First-principles data

We ran r2SCAN on ordered Rb₀.₅K₀.₅CO (Cmcm) (uniaxial [010] strain of +1.5%) (remark: doubtful) and found that its hole mass (harmonic mean over directions) is 2.691 m_e.
We ran r2SCAN+D3(BJ) on C₄H₆N₆Se₃ (C2/c) (remark: doubtful) and found that its hole mass (harmonic mean over directions) is 1.903 m_e.
We ran PBEsol on CsRb2ReO4 (I-42m) (remark: doubtful) and found that its hole mass (harmonic mean over directions) is 2.692 m_e.
When Mg₃Sc₂O₆ (R3m) (keeping the Mg₃Ga₂O₆ lattice) is calculated with PBEsol, the hole mass (harmonic mean over directions) is 1.261 m_e.
We ran r2SCAN on ordered Zn₀.₆Hg₀.₄S₀.₈Se₀.₂ (I4̄m2) and found that its hole mass (harmonic mean over directions) is 0.280 m_e.
When C₄H₄Cl₂HgN₂O (P2₁/c) (at 6 GPa) is calculated with r2SCAN+D3(BJ), the hole mass (harmonic mean over directions) is 3.476 m_e.
When R-Nb₂O₅ (C2/m) (uniaxial [001] strain of +1.2%) is calculated with GLLB-SC (remark: doubtful), the hole mass (harmonic mean over directions) is 2.492 m_e.
When YTaN₂O (Pmc2₁) is calculated with PBEsol, the hole mass (harmonic mean over directions) is 0.890 m_e.